When a phosphorus interstitial (P_i) in titanium disilicide (TiSi2) in Fddd (P kicks out one Si and occupies its site, PH3 and H2 partial pressures of 1 bar each, neglecting compound formation) is calculated with PBEsol on rescaled r2SCAN geometries (remark: not checked against measurements; a lower, broken-up form of the interstitial isn't counted), the log10 of the solubility in P atoms per host atom (100 °C) is -26.9, the log10 of the solubility in P atoms per host atom (400 °C) is -14.3 and the log10 of the solubility in P atoms per host atom (800 °C) is -8.2.
We ran r²SCAN on a phosphorus interstitial (P_i) in iridium (Ir) in Fm-3m (at 1 bar P2, assuming no compound formation) (remark: not checked against measurements; the small cell strains the interstitial, raising its energy) and found that its log10 of the solubility in P atoms per host atom (100 °C) is -37.2, its log10 of the solubility in P atoms per host atom (400 °C) is -23.0 and its log10 of the solubility in P atoms per host atom (800 °C) is -16.3.